We ran PBEsol on SrAsH [#160] and found that its average electronic part of the relative permittivity is 8.085 and its directionally averaged long-wavelength refractive index is 2.843.

When SiGeS4 [#82] (superlattice with a 1 + 1 repeat) is calculated with PBEsol, the average electronic part of the relative permittivity is 5.867, the directionally averaged long-wavelength refractive index is 2.422 and the birefringence n∥ − n⊥ relative to the optic axis is 0.051.

We ran EV93 on NiPtO4 [#164] (superlattice with a 1 + 1 repeat) (remark: doubtful) and found that its average electronic part of the relative permittivity is 12.06 and its directionally averaged long-wavelength refractive index is 3.473.

When CsBaSb [#194] is calculated with PBEsol (remark: doubtful), the average electronic part of the relative permittivity is 10.50 and the directionally averaged long-wavelength refractive index is 3.241.

We ran r2SCAN+D3(BJ) on CsKCAs2 [#8] (superlattice with a 1 + 1 repeat) and found that its average electronic part of the relative permittivity is 4.052 and its directionally averaged long-wavelength refractive index is 2.013.

When K2BrCl [#129] (superlattice with a 2 + 2 repeat) is calculated with PBEsol, the average electronic part of the relative permittivity is 2.500, the directionally averaged long-wavelength refractive index is 1.581 and the birefringence n∥ − n⊥ relative to the optic axis is -0.003.

We ran PBEsol on rock-salt KBr [Fm-3m] and found that its average electronic part of the relative permittivity is 2.615, its directionally averaged long-wavelength refractive index is 1.617 and its birefringence n∥ − n⊥ relative to the optic axis is 0.000. As measured, it has an electronic permittivity of 2.3 (square of refractive index) and a refractive index of 1.56 (at 632 nm).